First-principles data

Mg5Ni9P7 (space group P-6) by r²SCAN => wavelength at the reflectance minimum 480 nm, reflectance R(λ_dip) 35 %
KScCu2P2 (space group P-3m1) by r²SCAN => wavelength at the reflectance minimum 480 nm, reflectance R(λ_dip) 34 %
TaWGe (space group P-62m) by r²SCAN => wavelength at the reflectance minimum 420 nm, reflectance R(λ_dip) 49 %
La6CO3N2 (space group C2/m) by r²SCAN => wavelength at the reflectance minimum 530 nm, reflectance R(λ_dip) 12 %
BaZn3Sn3 (space group R-3m) by r²SCAN => wavelength at the reflectance minimum 690 nm, reflectance R(λ_dip) 54 %
SrPd2SbAs (space group P4/nmm) by r²SCAN => wavelength at the reflectance minimum 410 nm, reflectance R(λ_dip) 21 %
MoNi2Pd (space group Pmmm) by r²SCAN => wavelength at the reflectance minimum 640 nm, reflectance R(λ_dip) 63 %
Ra2LuPoO6 (space group Fm-3m) by r²SCAN => wavelength at the reflectance minimum 490 nm, reflectance R(λ_dip) 5 %